| compound | system | functional | remark | isotropic part of the ¹³⁹La hyperfine tensor [MHz] | lanthanum-139 axial hyperfine parameter b (with A∥ = a + 2b) [MHz] |
|---|---|---|---|---|---|
| A-lanthana | Mn_{La}, charge +1, spin 3/2, about Cs symmetry, nucleus: La with 7 O at 2.32 to 2.71 Å, 3.36 Å from the atom with the most spin, mean of 3 alike | r2SCAN on HSE06 geometries | hardly checked against measurements for such a metal; this charge is never the stable one; the isotropic part lacks core polarization | 16.0 | 1.44 |